We ran DFT (r2SCAN) on an O atom (bonded to 1 Ga and 2 Zn; to 2 Ga and 2 Zn without the defect; 1.71 Å from the defect) at an O vacancy (charge 0; the missing O was bonded to 1 Ga and 2 Zn; nearest metals Ga at 1.6 Å, Zn at 1.7 Å, Zn at 2.1 Å, Zn at 2.9 Å and Ga at 3.0 Å) in low-density amorphous InGaZnO<sub>4</sub> (5.24 g/cm³) (remark: such values missed their lab check; a learned potential made the glass; includes a lasting rearrangement of the glass; the sign means little, as η is near 1) and found that its quadrupole coupling C_Q of ¹⁷O is -4.17 MHz and its field-gradient asymmetry η is 0.90.